Calculated properties

According to r2SCAN+rVV10, InSn2Te3 (P-3m1) has a contribution of {0001} to the surface area of the equilibrium crystal shape (ECS) of 1 %.
According to r2SCAN, Lu2CH2 (P-3m1) has a contribution of {0001} to the surface area of the equilibrium crystal shape (ECS) of 40.2 %.
At the r2SCAN level, TiTaNi6 (P-6m2) shows a contribution of {0001} to the surface area of the equilibrium crystal shape (ECS) of 11.4 %.
According to r2SCAN, MAX-phase niobium gallium carbide has a contribution of {0001} to the surface area of the equilibrium crystal shape (ECS) of 10.7 %.
According to r2SCAN, beta-niobium subnitride has a contribution of {0001} to the surface area of the equilibrium crystal shape (ECS) of 5.6 %.
According to r2SCAN+rVV10, Zr10Al3Sb3 (P-62m) has a contribution of {0001} to the surface area of the equilibrium crystal shape (ECS) of 5.3 %.
According to r2SCAN, hexagonal SnRh2La (P63/mmc, #194) has a contribution of {0001} to the surface area of the equilibrium crystal shape (ECS) of 3.2 %.
According to r2SCAN+rVV10, hexagonal Ag5Ba (P6/mmm, #191) has a contribution of {0001} to the surface area of the equilibrium crystal shape (ECS) of 7.5 %.
At the r2SCAN level, hexagonal Sc4TlS3 (P63/mmc, #194) shows a contribution of {0001} to the surface area of the equilibrium crystal shape (ECS) of 1.1 %.
At the r2SCAN level, LaNdAl6 (P-6m2) shows a contribution of {0001} to the surface area of the equilibrium crystal shape (ECS) of 2.6 %.
According to r2SCAN, Y3GeN2 (P63/mmc) has a contribution of {0001} to the surface area of the equilibrium crystal shape (ECS) of 0.0 %.
At the r2SCAN level, hexagonal SnSc3N2 (P63/mmc, #194) shows a contribution of {0001} to the surface area of the equilibrium crystal shape (ECS) of 6 %.
According to r2SCAN, hexagonal Pb3Y5 (P63/mcm, #193) has a contribution of {0001} to the surface area of the equilibrium crystal shape (ECS) of 2.6 %.
At the r2SCAN level, hexagonal AlNb3C2 (P63/mmc, #194) shows a contribution of {0001} to the surface area of the equilibrium crystal shape (ECS) of 16.5 %.
According to r2SCAN, hexagonal CdMg7 (P-6m2, #187) has a contribution of {0001} to the surface area of the equilibrium crystal shape (ECS) of 22.7 %.
According to r2SCAN, trigonal ZrSc2N3 (P-3m1, #164) has a contribution of {0001} to the surface area of the equilibrium crystal shape (ECS) of 0.0 %.
According to r2SCAN, hexagonal Ni7Ti (P-6m2, #187) has a contribution of {0001} to the surface area of the equilibrium crystal shape (ECS) of 13.3 %.
At the r2SCAN level, hexagonal InSc4N3 (P63/mmc, #194) shows a contribution of {0001} to the surface area of the equilibrium crystal shape (ECS) of 15.9 %.
According to r2SCAN, epsilon-trinickel nitride has a contribution of {0001} to the surface area of the equilibrium crystal shape (ECS) of 4.1 %.
At the r2SCAN level, AlZr3C2 MAX phase shows a contribution of {0001} to the surface area of the equilibrium crystal shape (ECS) of 19.2 %.
According to r2SCAN, WC-type zirconium monotelluride (remark: with most of the surface rearranged) has a contribution of {0001} to the surface area of the equilibrium crystal shape (ECS) of 1.6 %.
At the r2SCAN level, rosiaite-type calcium metaantimonate shows a contribution of {0001} to the surface area of the equilibrium crystal shape (ECS) of 12.7 %.
At the r2SCAN level, hexagonal CdMg15 (P-6m2, #187) shows a contribution of {0001} to the surface area of the equilibrium crystal shape (ECS) of 22.3 %.
According to r2SCAN, NbMo2O8 (P-3m1) has a contribution of {0001} to the surface area of the equilibrium crystal shape (ECS) of 59.5 %.
At the r2SCAN+rVV10 level, hexagonal Pt5Pr (P6/mmm, #191) shows a contribution of {0001} to the surface area of the equilibrium crystal shape (ECS) of 4.9 %.